Calculations on monoclinic Ni₃CoPt₄ [C2/m, monoclinic] with EAM (force field) yield a lowest optical phonon frequency at Γ (imaginary shown as negative) of 71.22 cm⁻¹.

With PET-OMAD-S (machine-learned potential), we obtain for orthorhombic Ga₆AlNSb₆ [Imm2, orthorhombic] a lowest optical phonon frequency at Γ (imaginary shown as negative) of -140.1 cm⁻¹.

With GGA-PBEsol, we obtain for monoclinic La₃Cu₂Cd₄ [C2/m, monoclinic] a lowest optical phonon frequency at Γ (imaginary shown as negative) of 31.85 cm⁻¹.

With GGA-PBEsol, we obtain for Li5NI2 [Immm] a lowest optical phonon frequency at Γ (imaginary shown as negative) of 59.87 cm⁻¹, a mean clamped-ion dielectric constant of 4.375 and a zero-frequency electronic refractive index (directional average) of 2.092.

With LDA, we obtain for orthorhombic RbCN [Pmmn, orthorhombic] a lowest optical phonon frequency at Γ (imaginary shown as negative) of 34.51 cm⁻¹, a mean clamped-ion dielectric constant of 2.220 and a zero-frequency electronic refractive index (directional average) of 1.490.

Calculations on TiCoIrCu [P4222] with PET-OMat-S (machine-learned potential) yield a lowest optical phonon frequency at Γ (imaginary shown as negative) of -33.83 cm⁻¹.

Calculations on WPt7 [Fm-3m] with GGA-PBEsol yield a lowest optical phonon frequency at Γ (imaginary shown as negative) of 38.63 cm⁻¹.

With GGA-PBEsol, we obtain for tetragonal RuCu₄Au₄ [I4/mmm, tetragonal] a lowest optical phonon frequency at Γ (imaginary shown as negative) of 34.56 cm⁻¹.